Simulation summary

With PBEsol+DMFT, we obtain for Pt2NiSi3 (R3m, rhombohedral) a largest long-lived d-shell local moment in the paramagnetic state of 0.061 μB, a highest instantaneous on-site magnetic moment of the d electrons of 0.987 μB and an effective mass enhancement of 1.138. Calculations on Co3Si (Cmcm, orthorhombic) with PBEsol+DMFT yield a largest long-lived d-shell local moment in the paramagnetic state of 0.800 μB, a highest instantaneous on-site magnetic moment of the d electrons of 1.581 μB and an effective mass enhancement of 1.945. Calculations on RuCuAl3 (I4mm, tetragonal) with PBEsol+DMFT yield a largest long-lived d-shell local moment in the paramagnetic state of 0.055 μB, a highest instantaneous on-site magnetic moment of the d electrons of 1.366 μB and an effective mass enhancement of 1.040. With PBEsol+DMFT, we obtain for Y2PdMn3In4 (P-4m2) a largest long-lived d-shell local moment in the paramagnetic state of 3.751 μB and a highest instantaneous on-site magnetic moment of the d electrons of 3.849 μB. With PBEsol+DMFT, we obtain for CuAu-type NiPt (+1.2% (100) biaxial strain) a largest long-lived d-shell local moment in the paramagnetic state of 0.330 μB, a highest instantaneous on-site magnetic moment of the d electrons of 1.066 μB and an effective mass enhancement of 1.639. Calculations on V3Cr3Ge2 (R32, rhombohedral) with PBEsol+DMFT yield a largest long-lived d-shell local moment in the paramagnetic state of 0.171 μB, a highest instantaneous on-site magnetic moment of the d electrons of 1.972 μB and an effective mass enhancement of 1.265. With PBEsol+DMFT, we obtain for Be8CoIrAl2 (P-4m2) a largest long-lived d-shell local moment in the paramagnetic state of 0.000 μB and a highest instantaneous on-site magnetic moment of the d electrons of 1.302 μB. Calculations on C32H22CuN8O4S4 (P1, triclinic) with PBEsol+DMFT yield a largest long-lived d-shell local moment in the paramagnetic state of 0.087 μB, a highest instantaneous on-site magnetic moment of the d electrons of 0.372 μB and an effective mass enhancement of 1.038. With PBEsol+DMFT, we obtain for FeCo2Pt4Ni (P2/m, monoclinic) (-1% (100) biaxial strain) a largest long-lived d-shell local moment in the paramagnetic state of 2.588 μB and a highest instantaneous on-site magnetic moment of the d electrons of 2.829 μB. Calculations on MnAuNiAl (Pmmm, orthorhombic) with PBEsol+DMFT (remark: not the ground state) yield a largest long-lived d-shell local moment in the paramagnetic state of 3.269 μB and a highest instantaneous on-site magnetic moment of the d electrons of 3.456 μB. With PBEsol+DMFT, we obtain for V2WSi6 (C222) (-2% uniaxial strain along [001]) a largest long-lived d-shell local moment in the paramagnetic state of 0.214 μB, a highest instantaneous on-site magnetic moment of the d electrons of 1.824 μB and an effective mass enhancement of 1.182. With PBEsol+DMFT, we obtain for MnRu (Pm-3m, cubic) (lattice parameters set to MnFe values) a largest long-lived d-shell local moment in the paramagnetic state of 2.052 μB and a highest instantaneous on-site magnetic moment of the d electrons of 2.671 μB. Calculations on AlB2-type vanadium diboride with PBEsol+DMFT yield a largest long-lived d-shell local moment in the paramagnetic state of 0.120 μB, a highest instantaneous on-site magnetic moment of the d electrons of 1.758 μB and an effective mass enhancement of 1.181. With PBEsol+DMFT, we obtain for FeMn2Ni (P2/m, monoclinic) a largest long-lived d-shell local moment in the paramagnetic state of 1.456 μB, a highest instantaneous on-site magnetic moment of the d electrons of 2.479 μB and an effective mass enhancement of 2.576. With PBEsol+DMFT, we obtain for Fe5B2 (C2/c, monoclinic) a largest long-lived d-shell local moment in the paramagnetic state of 1.180 μB, a highest instantaneous on-site magnetic moment of the d electrons of 2.087 μB and an effective mass enhancement of 2.258. With PBEsol+DMFT, we obtain for Co2AgCu (Pmma, orthorhombic) a largest long-lived d-shell local moment in the paramagnetic state of 1.138 μB, a highest instantaneous on-site magnetic moment of the d electrons of 1.711 μB and an effective mass enhancement of 3.349. With PBEsol+DMFT, we obtain for HfZrVTe6 (Cm) a largest long-lived d-shell local moment in the paramagnetic state of 1.878 μB, a highest instantaneous on-site magnetic moment of the d electrons of 2.452 μB and an effective mass enhancement of 2.610. With PBEsol+DMFT, we obtain for Cu2Co3PtAl2 (Pmmm, orthorhombic) a largest long-lived d-shell local moment in the paramagnetic state of 1.217 μB, a highest instantaneous on-site magnetic moment of the d electrons of 1.699 μB and an effective mass enhancement of 2.617. Calculations on Ru5NiSi6 (C2/m, monoclinic) (uniaxial [010] strain of +1%) with PBEsol+DMFT yield a largest long-lived d-shell local moment in the paramagnetic state of 0.129 μB, a highest instantaneous on-site magnetic moment of the d electrons of 1.405 μB and an effective mass enhancement of 1.145. Calculations on TiW2Al6 (C222) with PBEsol+DMFT yield a largest long-lived d-shell local moment in the paramagnetic state of 0.358 μB, a highest instantaneous on-site magnetic moment of the d electrons of 1.673 μB and an effective mass enhancement of 1.126. With PBEsol+DMFT, we obtain for CrTi2HfC2N2 (Cm, monoclinic) (ordered Cm structure with 42% unlike-atom pairs) a largest long-lived d-shell local moment in the paramagnetic state of 2.377 μB and a highest instantaneous on-site magnetic moment of the d electrons of 2.765 μB. Calculations on MnPtSi2 (P21, monoclinic) with PBEsol+DMFT yield a largest long-lived d-shell local moment in the paramagnetic state of 0.934 μB, a highest instantaneous on-site magnetic moment of the d electrons of 2.035 μB and an effective mass enhancement of 2.119. With PBEsol+DMFT, we obtain for C49 titanium disilicide (Cmcm, orthorhombic) a largest long-lived d-shell local moment in the paramagnetic state of 0.000 μB, a highest instantaneous on-site magnetic moment of the d electrons of 1.633 μB and an effective mass enhancement of 1.100. With PBEsol+DMFT, we obtain for Pb4MnSe4Te (I-4) a largest long-lived d-shell local moment in the paramagnetic state of 4.750 μB and a highest instantaneous on-site magnetic moment of the d electrons of 4.777 μB. With PBEsol+DMFT, we obtain for cupric oxide (CuO) (P42/mmc, tetragonal) (+2.25% (110) biaxial strain) a largest long-lived d-shell local moment in the paramagnetic state of 0.834 μB and a highest instantaneous on-site magnetic moment of the d electrons of 0.937 μB. With PBEsol+DMFT, we obtain for C4H8CuN2O4 (P21/c, monoclinic) (under 6 GPa) a largest long-lived d-shell local moment in the paramagnetic state of 0.805 μB and a highest instantaneous on-site magnetic moment of the d electrons of 0.910 μB. Calculations on BaPd2O3 (Cmmm) with PBEsol+DMFT yield a largest long-lived d-shell local moment in the paramagnetic state of 0.000 μB and a highest instantaneous on-site magnetic moment of the d electrons of 0.791 μB. With PBEsol+DMFT, we obtain for La2CoAg (P21/m) a largest long-lived d-shell local moment in the paramagnetic state of 0.145 μB, a highest instantaneous on-site magnetic moment of the d electrons of 1.446 μB and an effective mass enhancement of 1.134. With PBEsol+DMFT, we obtain for Hf4MnCu (P4/mmm, tetragonal) (uniaxial [100] strain of +1%) a largest long-lived d-shell local moment in the paramagnetic state of 0.885 μB, a highest instantaneous on-site magnetic moment of the d electrons of 2.002 μB and an effective mass enhancement of 1.422. With PBEsol+DMFT, we obtain for chromium gallium carbide MAX phase (P63/mmc, hexagonal) a largest long-lived d-shell local moment in the paramagnetic state of 0.373 μB, a highest instantaneous on-site magnetic moment of the d electrons of 1.956 μB and an effective mass enhancement of 1.365. With PBEsol+DMFT, we obtain for V3FeCo4 (I4/mmm) a largest long-lived d-shell local moment in the paramagnetic state of 0.751 μB, a highest instantaneous on-site magnetic moment of the d electrons of 1.922 μB and an effective mass enhancement of 1.590. Calculations on Cs2KMoCl6 (Fm-3m, cubic) with PBEsol+DMFT yield a largest long-lived d-shell local moment in the paramagnetic state of 2.825 μB and a highest instantaneous on-site magnetic moment of the d electrons of 3.007 μB.